HSE06+D3(BJ) gives TaBrCl [P3m1, trigonal] (remark: doubtful: the cells may be in different spin or electronic states, so their differences needn't come from the stated change) a volume per atom of 19.5 A^3/atom. DFT (PBEsol) gives Ba4As [Pm-3m] a volume per atom of 53.3 A^3/atom. DFT-LDA predicts that HfZrO4 [Cmmm] has a volume per atom of 12.2 A^3/atom. HSE06 hybrid DFT predicts that Mg3TiRh4 [P4/mmm, tetragonal] has a volume per atom of 14.5 A^3/atom.